Computed values

The reaction O-H* + (O)2Hf(NEtMe)2* → (O)3Hf(NEtMe)* + HNEtMe (later ligand exchange; following O-H* + Hf(NEtMe)4 → O-Hf(NEtMe)3* + HNEtMe and then O-H* + O-Hf(NEtMe)3* → (O)2Hf(NEtMe)2* + HNEtMe; the grafted Hf is bonded to three O of the surface) on m-HfO2(-111) surface with mixed hydroxylation, 2.3 bridging and 2.3 terminal OH per nm² (surface cell area 1.31 nm²) was studied in RPBE//r²SCAN+rVV10 (remark: not checked against measurements), where its reaction energy including product desorption equals 1.28 eV, its reaction energy to the separated products at the best site found equals -0.06 eV, its reaction energy with products still adsorbed equals 0.33 eV and its energy of desorption of the gaseous product equals 0.95 eV. F on Se's site in free-standing monolayer 1T-SnSe2 was studied in dielectric-dependent range-separated hybrid r²SCAN (remark: a shallow level, mostly set by the cell's size; depends on the cell's size; such values missed their lab check), where its trap level Et − Ev (+1/0) equals 1.61 eV, its trap depth Ec − Et (+1/0) equals 0.76 eV and its (+1/0) charge transition level relative to the vacuum level equals -5.44 eV. Within r²SCAN+rVV10//rev-vdW-DF2, the adsorbate reaction NH* + O* ⟶ OH* + N* on the (211) surface of iridium (remark: not checked against measurements) is found to have an energy of reaction with all species adsorbed separately of 0.07 eV. Ru(C2H4)* → Ru* + C2H4* on the Ru(0001) surface was studied in rev-vdW-DF2, where its breaking Ru-C bond distance at the TS equals 2.25 Å, its absolute value of the transition-state imaginary frequency, frozen slab equals 90 1/cm, its Bader charge on the adsorbate in the transition state (net) equals -0.30 e and its change in forward activation energy on including zero-point energy equals -0.02 eV. The point defect Hg_Ga in β-Ga2O3 in C2/m (6-coordinate Ga site, mean Ga–O bond length 2.00 Å, spin-only moments 2 μB (charge +1) and 1 μB (charge 0)) was studied in HSE06, where its total mass-weighted distortion ΔQ (+1/0) equals 2.04 amu^½ Å and its largest atomic displacement between the +1 and 0 charge states equals 0.19 Å. ScNi2Si2 in I4/mmm was studied in r2SCAN, where its a equals 3.792 Å and its lattice parameter c equals 9.533 Å. As measured, it has a = 3.806, c = 9.579 Å (tetragonal). Within r²SCAN with semicore states, an O atom (bonded to 1 In, 1 Ga and 1 Zn at 1.83 to 2.17 Å) in amorphous InGaZnO4 (defect-free, quenched sample 1) (remark: such values missed their lab check; a learned potential made the glass) is found to have a ¹⁷O C_Q of 5.60 MHz. Within rev-vdW-DF2, SiH(ads) → H(ads) + Si(ads) over Rh(111) at 7.9 nm⁻² CO precoverage (1.01 nm² surface supercell) (remark: this method missed its lab check on clean surfaces' barriers; the barrier may be too high, as the path starts above the reactants' lowest state) is found to have an activation energy from the adsorbed reactant of 0.47 eV and an activation energy of the reverse reaction from the separately adsorbed products of 0.33 eV.